Simulation summary

1. In₂GeS in Pna2₁, #33, temperature: 900, bands: hse06, carriers: holes, doping: 19: strained cells' stresses (r²SCAN) longitudinal modulus used as AMSET input 82 GPa
2. LiNbO3-type ZnSnO₃ in R3c, #161, temperature: 300, bands: hse06, carriers: electrons, doping: 19: strained cells' stresses (r²SCAN) longitudinal modulus used as AMSET input 307 GPa
3. AgScTe₂ in R3m, #160, temperature: 900, bands: hse06, carriers: electrons, doping: 19: strained cells' stresses (r²SCAN) longitudinal modulus used as AMSET input 72 GPa
4. CuTeSeI in P2₁/c, #14, temperature: 600, bands: hse06, carriers: holes, doping: 19: strained cells' stresses (r²SCAN+rVV10) longitudinal modulus used as AMSET input 34 GPa
5. SiS in Cmc2₁, #36: strained cells' stresses (r²SCAN+rVV10) longitudinal modulus used as AMSET input 61 GPa
6. Tl₄Si₂Te₅Se in P-1, #2: strained cells' stresses (r²SCAN+rVV10) longitudinal modulus used as AMSET input 32 GPa
7. Be₃N₂ in R3m, #160, temperature: 300, bands: hse06, carriers: electrons, doping: 19: strained cells' stresses (r²SCAN+rVV10) longitudinal modulus used as AMSET input 452 GPa
8. TlBiS2 in R-3m, temperature: 600, bands: hse06, carriers: electrons, doping: 19: strained cells' stresses (r²SCAN+rVV10) longitudinal modulus used as AMSET input 82 GPa
9. CuAu₂NbTeSe₃ in Cm, #8, temperature: 600, bands: hse06, carriers: electrons, doping: 19: strained cells' stresses (r²SCAN) longitudinal modulus used as AMSET input 61 GPa
10. ZnSb₂ in P2₁/c, #14, temperature: 600, bands: hse06, carriers: holes, doping: 19: strained cells' stresses (r²SCAN+rVV10) longitudinal modulus used as AMSET input 79 GPa
11. Na₂In₂Bi₂Sb₅As in Pmn2₁, #31: strained cells' stresses (r²SCAN) longitudinal modulus used as AMSET input 39 GPa
12. LuInS₂ in R-3m, #166, temperature: 300, bands: hse06, carriers: electrons, doping: 19: strained cells' stresses (r²SCAN+rVV10) longitudinal modulus used as AMSET input 91 GPa
13. Ag₂CuTaTe₄ in P-42m, #111, temperature: 600, bands: hse06, carriers: holes, doping: 19: strained cells' stresses (r²SCAN) longitudinal modulus used as AMSET input 41 GPa
14. KNaAl₂Bi₂Sb₆ in Pmn2₁, #31, temperature: 600, bands: hse06, carriers: electrons, doping: 19: strained cells' stresses (r²SCAN+rVV10) longitudinal modulus used as AMSET input 47 GPa
15. ZnSnAsP in I2₁2₁2₁, #24: strained cells' stresses (r²SCAN) longitudinal modulus used as AMSET input 120 GPa
16. Pb₃Cd₂O₈ in P6₃mc, #186, temperature: 900, bands: hse06, carriers: electrons, doping: 19: strained cells' stresses (r²SCAN) longitudinal modulus used as AMSET input 145 GPa
17. Rb₂LiSb in P6₃/mmc, #194, temperature: 600, bands: hse06, carriers: holes, doping: 19: strained cells' stresses (r²SCAN+rVV10) longitudinal modulus used as AMSET input 25 GPa
18. TlCu₃S₂ in P-3m1, #164, temperature: 900, bands: hse06, carriers: holes, doping: 19: strained cells' stresses (r²SCAN) longitudinal modulus used as AMSET input 38 GPa
19. Ag₂InAlTe₄ in I-4, #82, temperature: 900, bands: hse06, carriers: electrons, doping: 19: strained cells' stresses (r²SCAN) longitudinal modulus used as AMSET input 65 GPa
20. Sb2TeSe2 in Pnma, temperature: 600, bands: hse06, carriers: electrons, doping: 19: strained cells' stresses (r²SCAN+rVV10) longitudinal modulus used as AMSET input 45 GPa
21. Sr₂ZnAs₂ in Ibam, #72, temperature: 600, bands: hse06, carriers: holes, doping: 19: strained cells' stresses (r²SCAN+rVV10) longitudinal modulus used as AMSET input 89 GPa
22. Ag₂ZnSiTe₄ in I-4, #82, temperature: 300, bands: hse06, carriers: electrons, doping: 19: strained cells' stresses (r²SCAN) longitudinal modulus used as AMSET input 70 GPa
23. AuAlTe₂ in I-42d, #122, temperature: 600, bands: hse06, carriers: holes, doping: 19: strained cells' stresses (r²SCAN+rVV10) longitudinal modulus used as AMSET input 86 GPa
24. HgCdAs2P2 in P41, temperature: 600, bands: hse06, carriers: electrons, doping: 19: strained cells' stresses (r²SCAN) longitudinal modulus used as AMSET input 89 GPa